First-principles data

formula, space group, functional, result
HfSbSc, No. 139, r2SCAN, 3d orbital population per Sc atom (occupied states) 1.9; band center ε_3d − EF of occupied Sc states -1.68 eV; 5d orbital population per Hf atom (occupied states) 3.2; band center ε_5d − EF of occupied Hf states -1.74 eV; 5s orbital population per Sb atom (occupied states) 1.5; band center ε_5s − EF of occupied Sb states -10.24 eV
CoGdO4Sr, No. 107, r2SCAN+U, magnitude of CQ(Gd) 424 MHz; maximum gadolinium nuclear quadrupole resonance (NQR) frequency 212 MHz; main component Vzz of the EFG tensor at Co -0.95 ×10²¹ V/m²; Co-site field-gradient asymmetry parameter 0.19; magnitude of CQ(Co) 9.66 MHz; maximum cobalt nuclear quadrupole resonance (NQR) frequency 2.06 MHz
Ge2Mn3Ni7, No. 139, r2SCAN, saturation magnetisation μ_0M_s 1.27 T; Fermi-level spin polarization -14 %
RuTaO4, I41md, r2SCAN, average on-site plus induced spin moment μs per Ru 1 μ_B
Y3(BO3)S3, P-1, r2SCAN, main component Vzz of the EFG tensor at B 2.75 ×10²¹ V/m²; B-site field-gradient asymmetry parameter 0.03; magnitude of CQ(B) 2.70 MHz; maximum boron nuclear quadrupole resonance (NQR) frequency 1.35 MHz
CrI2Cl, C2/m, r2SCAN+U+rVV10, "in-plane hole effective mass m*h,∥ 1.3 m₀; hole density-of-states effective mass 1.1 m₀; effective valence band density of states (300 K) 2.9e+19 per cm³; energy separation to the next valence band of the same spin 0.48 eV; energy spacing ΔE between the α- and β-spin valence-band tops 0.13 eV"
Ga9Pd4Sc11, No. 65, r2SCAN, scandium 3d density of states at the Fermi energy per eV per scandium atom 0.68; palladium 4d density of states at the Fermi energy per eV per palladium atom 0.11; gallium 4s density of states at the Fermi energy per eV per gallium atom 0.027; gallium 4p density of states at the Fermi energy per eV per gallium atom 0.24
AgCoPd2, No. 123, r2SCAN, C_abs/V of a small sphere in water (400–700 nm) 18 μm²/μm³; C_abs/V of a small sphere in water (700–1350 nm) 3.8 μm²/μm³
Ba2Ga4MgSn3, No. 115, r2SCAN, main component Vzz of the EFG tensor at Ba 2.03 ×10²¹ V/m²; Ba-site field-gradient asymmetry parameter 0.32; magnitude of CQ(Ba) 11.6 MHz; maximum barium nuclear quadrupole resonance (NQR) frequency 5.90 MHz; main component Vzz of the EFG tensor at Mg -0.76 ×10²¹ V/m²; Mg-site field-gradient asymmetry parameter 0.00
LaScZn2, No. 225, r2SCAN, net magnetic moment μ 0.11 μ_B/atom
GaPt8Sr3, No. 160, r2SCAN, average Sr Bader charge 1.39 e; average Pt Bader charge -0.58 e; average Ga Bader charge 0.48 e
AgPdS3Sb, No. 19, r2SCAN shifted to the HSE06 gap, a-axis refractive index at 589 nm 3.55; refractive index for 589 nm light polarised parallel to the b-axis 4.22; refractive index at 589 nm for light polarized along c 4.86
BaMn2O8V2, No. 148, HSE06, theoretical minimum direct band gap 3.50 eV
AgCu3, No. 74, r2SCAN, copper 3d density of states at the Fermi energy per eV per copper atom 0.091; silver 4d density of states at the Fermi energy per eV per silver atom 0.049
AgGaGe2Se6, No. 9, r2SCAN with spin–orbit coupling, valence-band spin splitting 20 meV; conduction-band spin splitting 2 meV; linear spin-splitting coefficient of the conduction band 0.10 eV Å
C6H12CaO12Zn, No. 15, r2SCAN+rVV10 shifted to the HSE06 gap, "n (λ = 589 nm, E at 3° to a) 1.51; refractive index for 589 nm light polarised parallel to the b-axis 1.62; refractive index at 589 nm for light polarized nearly perpendicular to the ab plane 1.68"
SrPt6Ga4, P-6m2, r2SCAN, D(EF) with spin-orbit interaction 0.35 per eV per atom
CeOSe2V, No. 12, r2SCAN, 2p orbital population per O atom (occupied states) 4.7; band center ε_2p − EF of occupied O states -4.61 eV; 4p orbital population per Se atom (occupied states) 4.6; band center ε_4p − EF of occupied Se states -3.11 eV
Cs2ReCl5F, I4mm, r2SCAN+rVV10, average atomic basin volume of cesium from Bader analysis 36.0 Å^3; average atomic basin volume of rhenium from Bader analysis 12.9 Å^3; average atomic basin volume of chlorine from Bader analysis 29.7 Å^3; average atomic basin volume of fluorine from Bader analysis 18.3 Å^3
BiFeIrO6, P-31c, r2SCAN+U, V/N 11.6 Å³ per atom
Rh4Ge3P, Pm, r2SCAN, elastic constant C44 91.5 GPa; elastic constant C55 94.7 GPa; elastic constant C66 84.0 GPa; elastic constant C15 10.7 GPa; elastic constant C25 3.1 GPa; elastic constant C35 2.2 GPa
Y5Ru2Zn, I4/mcm, r2SCAN, 4d orbital population per Y atom (occupied states) 2.0; band center ε_4d − EF of occupied Y states -1.73 eV; 4d orbital population per Ru atom (occupied states) 7.6; band center ε_4d − EF of occupied Ru states -1.92 eV; 3d orbital population per Zn atom (occupied states) 9.9; band center ε_3d − EF of occupied Zn states -7.06 eV
AuPt2Sc, No. 119, r2SCAN, ε′(633 nm) 15; imaginary part of the dielectric constant at a wavelength of 633 nm 19
Ag2S3SeY2, No. 8, r2SCAN, 4d orbital population per Ag atom (occupied states) 9.8; DOS-weighted average of E − E_VBM over occupied Ag 4d states -3.70 eV; 4d orbital population per Y atom (occupied states) 1.8; 4p orbital population per Se atom (occupied states) 4.8; DOS-weighted average of E − E_VBM over occupied Se 4p states -2.62 eV; 3p orbital population per S atom (occupied states) 4.8